DFT results

| Crystal | Symmetry | System | Functional | Remark | Result |
|---|---|---|---|---|---|
| the reaction SiH2I2* → SiHI2* + H* on Si-terminated CoSi2(111) precovered with 3.6 CO per nm² | - | 1.12 nm² cell | RPBE//rev-vdW-DF2 | not checked against measurements | energy of reaction with all species adsorbed separately -0.29 eV |
| amorphous In<sub>2</sub>O<sub>3</sub> | - | O atom (bonded to 4 In; 2.36 Å from the defect) at an O vacancy (charge 0; the missing O was bonded to 4 In; nearest metals In at 1.7 Å, In at 2.0 Å, In at 2.3 Å, In at 2.7 Å and In at 3.4 Å) | HSE06 on r²SCAN geometries | such values missed their lab check; a learned potential made the glass | C_Q(¹⁷O) 1.65 MHz |
| TiO<sub>2</sub> in the anatase structure with 1 interstitial B accompanying 3 B-for-Ti substitution per 12 formula units | - | lowest-energy configuration found, zero stress, space group P1 | r²SCAN+rVV10 | not checked against measurements | avg. bond distance for Ti 1.916 angstrom; effective number of nearest neighbors around Ti 5.3; avg. bond distance for B 1.391 angstrom; effective number of nearest neighbors around B 3.2 |
| H/Ge(110) at a coverage of one H on every top-layer Ge atom | - | etch step Br2(g) → Br (on a further Ge and a further Ge) + Br (on a further H), with the surface's Ge-Ge and Ge-H parted, which frees HBr (the first reaction of Br2 near the Ge-Ge back bond of (*Ge)(*GeH)2GeH), simulation cell of 1.36 nm² | HSE06-D3(BJ)//r²SCAN+rVV10 | its k-points omit Γ, so the gap may be too wide | computed electronic band gap of the thin slab prior to the step, with surface states included 2.47 eV; HOMO level of the slab before the etch step (E<sub>vac</sub> = 0) -5.15 eV; vacuum-aligned LUMO level of the starting slab -2.68 eV; computed band gap of the thin slab at the transition state, including surface states 1.72 eV; computed band gap of the thin slab with adsorbed products, including surface states 2.15 eV |
| 4H-SiC | - | defect pair of substitutional Cl on the C site and a C-on-Si antisite, at the hexagonal C site and the quasi-cubic Si site, total magnetic moment 0 μB (charge +3) and 1 μB (charge +2), metastable state of charge +2 | DFT-r2SCAN | such barriers missed their lab check, and real ones can be far lower | Marcus barrier for electron capture in charge state +3 2.01 eV; classical barrier to hole trapping by the defect in charge state +2, from configuration-coordinate curves 0.02 eV; Marcus barrier for hole capture in charge state +2 0.02 eV |
| a-InGaZnO<sub>4</sub> (cooling rate 270 K/ps) | - | Zn atom (neighbours O at 1.93, 1.95, 2.11 and 2.16 Å; nearest metal Ga at 2.98 Å; 3.5 Å from the defect) at an O vacancy (charge +2; the missing O was bonded to 1 In and 2 Ga; nearest metals Ga at 2.0 Å, In at 2.1 Å, In at 2.8 Å, Ga at 3.0 Å and Ga at 3.1 Å) | r²SCAN ΔSCF | not checked against measurements; a learned potential made the glass; without the cell's charged background, about 0.2 eV higher per unit of positive charge | zinc 2p core-level binding energy minus its mean value in the film without defects 0.95 eV |
| acetic acid adsorbed on Cu(100), with half a layer of Cl in fourfold hollows (c(2×2)) | - | coverage 0.99 per nm², intact | r²SCAN+rVV10 | - | minimum nonbonded H(ads)···Cl(surf) distance 2.75 angstrom; largest change in C-O bond length on adsorption -0.005 angstrom; largest change in C-H bond length on adsorption -0.002 angstrom; largest change in O-H bond length on adsorption 0.002 angstrom |
| the aqueous cleavage of the Si-O bond of Si(OH)3-OH by water | - | 1 further explicit water, in pure water, associative path | ωB97M-V/C-PCM//B3LYP-D4 | this method missed its lab check; the change with temperature is unreliable | log10 k (Eyring, per bond, k in s⁻¹, 80 °C, pure water) -4.5; log10 k (Eyring, per bond, k in s⁻¹, 160 °C, pure water) -2.8 |
| W | Im-3m | silver impurity atom on the (110) facet, referenced to substitutional Ag on a mid-terrace W site in the topmost layer, unreconstructed stepped (5 4 -1) with 11.6 Å terraces and step edges parallel to [1-11], one Ag every 8.2 Å along the step direction | DFT-PBEsol | not checked against measurements | site energy E<sub>site</sub> of an impurity substituting for a host W atom in the step-edge row -0.50 eV; site energy for substitution of a top-layer W atom at the foot of the step 0.88 eV; site energy as a step-attached adatom (extra W atom referenced to the bulk) -0.86 eV; relative energy of the adatom-on-terrace configuration (additional W atom taken at the bulk energy per atom) -0.43 eV |
| amorphous SiO<sub>2</sub> with 4.1 OH/nm² | - | band of the antisymmetric deformation of CH3 bonded to C (2 modes per cell) at the reacting site after the step O-H* + SiMe3(OEt) → O-SiMe2(OEt)* + CH4, in-plane cell area of 1.5 nm² | rev-vdW-DF2 | such values missed their lab check in r2SCAN+rVV10; one small patch, and a learned potential made the glass; the product may have lower forms | intensity-weighted average harmonic wavenumber 1425 1/cm |
| reaction N2H4* → 2 NH2* on Rh(111) precovered with 2.5 Me-amd per nm² | - | 1.57 nm² cell, Me-amd: N,N'-dimethylacetamidinate | harmonic transition-state theory on r²SCAN+rVV10//rev-vdW-DF2 | the same calculation in rev-vdW-DF2 missed its lab check on clean surfaces' barriers; the slab's lower magnetic state isn't used | log₁₀ of the forward rate constant k<sub>f</sub> (s⁻¹) at 200 °C 7.2; log₁₀ of the forward rate constant k<sub>f</sub> (s⁻¹) at 300 °C 8.2; log₁₀ of the forward rate constant k<sub>f</sub> (s⁻¹) at 400 °C 8.8; base-10 logarithm of the per-site reverse rate constant in s⁻¹ at 300 °C and unit coverages -5.0 |
| Σ73 (11 -3 4)[11-2] symmetric tilt grain boundary in bcc Ta | - | - | PBEsol + Landauer transport | the same calculation in r2SCAN missed its lab check; may include another fault beside the boundary; a lower structure may exist; may depend on the cell's size | Sharvin-corrected specific resistance 0.887 fΩ m²; R̄ 61.4 %; Landauer G/A 0.6920 ×10¹⁵ S/m² |
| single Sn atom adsorbed on a free-standing 1H-MoS<sub>2</sub> monolayer containing one substitutional Re at one Mo site | - | saddle-point geometry for through-sheet diffusion | r²SCAN+rVV10 | - | distance from the sheet's mid-plane 0.41 angstrom; Sn Bader charge 1.02 e; Hirshfeld spin moment of Sn 0.04 μB; net spin moment 1 μB; shortest Sn-S distance 2.31 angstrom; shortest Sn-Re distance 2.48 angstrom |
| (2×1)-reconstructed Si<sub>0.5</sub>Ge<sub>0.5</sub>(100) with each dimer atom capped by a single H | - | C atom (in C2H6In; bonded to 3 H and In; one of 2 alike) of the adsorbed product of the step Si-H* + InMe3 → Si-InMe2* + CH4, surface concentration Γ = 0.82 nm⁻² | r²SCAN ΔSCF on r²SCAN+rVV10 geometries | its lab check passed, but had no case like this; one random arrangement of the alloy; the product may have lower forms | binding energy E<sub>b</sub> of the carbon 1s level with respect to the vacuum level of the surface without adsorbates (calibrated to one measured line) 288.13 eV |
| wurtzite ZnO | P63mc | Au on Zn's site, charge +1, Au relaxed off the site, no free-carrier scattering, 1e20 defects/cm³, averaged over directions | r²SCAN + T-matrix and Boltzmann transport | this method missed its lab check on dopants that give free carriers; sensitive to a small gap between the defect's levels | phonon thermal conductivity at 300 K with the defect's mass mismatch but unchanged force constants 30.5 W/m-K |
| amorphous In-Ga mixed oxide with a molar In-to-Ga ratio of 3:1 | - | O atom (bonded to 2 In and 1 Ga; 3.74 Å from the defect) at an O vacancy holding one H (charge -1; as H on metal; the missing O was bonded to 3 In and 1 Ga; nearest metals In at 1.9 Å, In at 2.0 Å, Ga at 2.1 Å, In at 2.7 Å and Ga at 3.7 Å) | DFT-r2SCAN | such values missed their lab check; a learned potential made the glass; it may ionize in a larger cell; metals trap two of the electrons, and in HSE06 such forms are almost never as stable as charge +1; the sign means little, as η is near 1 | C_Q(¹⁷O) -3.44 MHz; electric-field-gradient (EFG) asymmetry η 0.99 |